First-principles data

* KCsGeF6 in P3m1: DFT (PBEsol) static dielectric constant 7.0
* A15 SnV3 in Pm-3n, Pb(Sn) center, 12.5% Pb doping: r²SCAN+rVV10 (remark: doubtful) density of states within about 0.4 eV of the Fermi level 1.072 states/eV per atom
* AuYGe(11-20) in P63mc, 8.8 Å slab: DFT (PBEsol) surface energy 1.48 J/m2
* TaVN2 in P-6m2: PET-MAD-S 1.6 (machine-learned potential) shear modulus (Hill average) 243.4 GPa, Young's modulus (Hill average) 568.9 GPa, elastic constant C11 584.3 GPa, elastic constant C12 131.6 GPa, elastic constant C13 96.11 GPa, elastic constant C33 771.1 GPa
* VPBr in P63mc, sheet, 4 layers: PBE+D3(BJ) (remark: doubtful) work function 5.25 eV
* Zn2Mg3O5 in I4/mmm: DFT (PBE) formation energy -2.12 eV/atom
* SnTiSr2O6(100) in I4/m, 11.2 Å slab: DFT (PBEsol) surface energy 1.13 J/m2
* Sn2Ge2SSe3 in Pm, Tl(Sn) center (site 1 of 4), 12.5% Tl doping: DFT-LDA calculated widest gap near the Fermi level 0.560 eV, calculated gap between filled and empty levels 0.000 eV
* PdAuSn2, (10-10) film, about 15 Å thick: DFT (PBEsol) work function 4.33 eV
* SnZn2GeO6 in Ima2: rigid-ion Morse (force field) highest zone-centre vibration of the computed cell 1014 cm⁻¹
* Pb2BiLa in P4/mmm: DFT (PBEsol) (remark: doubtful) density of states within about 0.4 eV of the Fermi level 0.654 states/eV per atom
* Hf2SSe2Te in P3m1, Br(S) center, at a (0001) biaxial strain of +1.2% (ordered structure's axes), site fraction 1/4: DFT (PBEsol) (remark: doubtful: it includes the strain energy of another functional's geometry) substitution energy 0.38 eV
* NaCl-type SnP, Vac(P)⁰ center, phosphorus-rich, 32 atoms/cell: DFT (PBE) (remark: doubtful) formation energy 0.76 eV
* Ge3SSeTe in P3m1, (11-20) surface, 7.9 Å film: DFT (PBE) ionization energy 4.70 eV
* In4P2AsSb in P1, Sn(Sb) center, 1 in every 4 substituted: DFT (PBEsol) lattice constant a 4.216 Å, lattice constant b 7.489 Å, lattice constant c 7.549 Å, mean distance from the doped site to its 4 nearest neighbours 2.767 Å, change in volume per atom -0.132 %
* Al3Ga2P3As2(010) in Cm, 7.8 Å slab: HSE06@PBE calculated band gap 1.93 eV
* Ga4NPAs2 in I-4, Si(N) center, 1 in every 4 substituted: DFT (PBEsol) lattice constant a 5.366 Å, lattice constant c 10.76 Å, mean distance from the doped site to its 4 nearest neighbours 2.346 Å, change in volume per atom 4.108 %
* wurtzite HgS(10-10), 14.7 Å slab: hybrid DFT (HSE06) electron affinity 5.10 eV
* Pb3SnO4 in Pm: DFT-LDA calculated band gap 1.47 eV
* SnPd2Li(110) in Fm-3m, 6.6 Å slab: DFT (PBEsol) work function 4.19 eV
* Mo7Ti in Cmmm, Nb(Mo) center (site 1 of 4), 7.14% Nb doping: DFT (r2SCAN) lattice constant a 6.332 Å, lattice constant b 8.920 Å, lattice constant c 4.470 Å, mean distance from the doped site to its 8 nearest neighbours 2.752 Å, change in volume per atom 0.879 %
* L11 PtCo in R-3m, (11-20) surface, 8.1 Å film: DFT (PBE) surface energy 1.98 J/m2
* ZrHfSi2(100) in P21/m, 15.9 Å slab: vdW-DF density of states within about 0.2 eV of the Fermi level 0.442 states/eV per atom
* rock-salt ZrN in Fm-3m, (001) surface, 11.5 Å film: DFT (PBEsol) work function 2.24 eV; vs expt.: ZrN (Fm-3m): work function 3.9 eV
* ZrHf3N4 in Pm-3m, O(N) center (next to 4 Hf and 2 Zr), 1 in every 16 substituted: AM05 density of states within about 0.4 eV of the Fermi level 0.289 states/eV per atom
* Nb2CO2Se(100) in P21, 10.9 Å slab: HSE06@PBE calculated band gap 1.57 eV
* MoPI in P63mc, free-standing 2D crystal, N = 4 layers: rev-vdW-DF2 cleavage energy 1.00 J/m2
* Mo4S5TeSe2 in Pm: PET-MAD-S 1.6+D3(BJ) (machine-learned potential) shear modulus (Hill average) 32.69 GPa, Young's modulus (Hill average) 79.37 GPa, highest zone-centre vibration of the computed cell 426.3 cm⁻¹, energy of mixing from Mo4S5Se3 and Mo4S5Te3 in the Pm structure -0.730 meV/atom, Poisson's ratio (Hill average) 0.214
* SnMgGe2O4, free-standing 2D crystal: hybrid DFT (HSE06) (remark: doubtful) electron affinity 2.42 eV
* CaGeSi in R3m: optB86b-vdW calculated band gap 0.00 eV
* WMo3S4Se4 in P3m1, Ta substituting for Mo (site 1 of 3), 1 in 9: PBE+D3(BJ) lattice constant a 3.224 Å, lattice constant c 24.80 Å, mean distance from the doped site to its 6 nearest neighbours 2.554 Å, change in volume per atom 0.462 %
* GaCaGeH in P3m1: LAK calculated widest gap near the Fermi level 0.818 eV, calculated gap between filled and empty levels 0.818 eV